DFT results

1. rhombohedral Al$_{2}$CuBa [R3m]: r2SCAN states at the Fermi level 0.55 per eV per atom